substitutional C on an O site with added F near the amorphous Al₂O₃/amorphous InGaZnO₄ interface, at a depth of 6.3 Å in amorphous InGaZnO₄ from interface 2
functional: DFT-HSE06
remark: one site in one model
spin-only total magnetic moment of the supercell, charge state +3: 0.00 μ_B

WCl₆ on unpassivated, bare Mo(110), coverage 0.89 per nm², reacted: split into WCl2 (on Mo) and 4 × Cl (on Mo), 4 W-Cl bonds opened
functional: rev-vdW-DF2
remark: the same calculation in r2SCAN+rVV10 missed its lab check; other products may be lower
energy change on reactive adsorption of the gas-phase molecule (negative if exothermic): -9.10 eV

cubic indium oxide, Cr_In, In sublattice position coordinated by 6 O atoms, mean separation 2.19 Å, total spin magnetization 1 μB (charge state +2), 2 μB (charge state +1)
functional: r2SCAN + one-dimensional multiphonon theory with HSE06 coupling
remark: from an extrapolated curve; other routes probably dominate; depends on where the coupling is taken; such values missed their lab check badly, and real capture can be far faster
direct non-radiative multiphonon capture cross-section for electrons at 300 K, defect initially in charge state +2: 7.8e-17 cm²

amorphous 4:2:3 indium-gallium-zinc oxide, O atom (bonded to 2 In and 1 Ga; 3.35 Å from the defect) at interstitial H (charge -1; as H on metal; nearest metals Ga at 1.6 Å, Zn at 2.0 Å, In at 2.7 Å, Zn at 3.0 Å and Zn at 3.3 Å)
functional: HSE06 on r2SCAN geometries
remark: such values missed their lab check; a learned potential made the glass; usually not the lowest form at this charge
¹⁷O QCC (C_Q): 4.99 MHz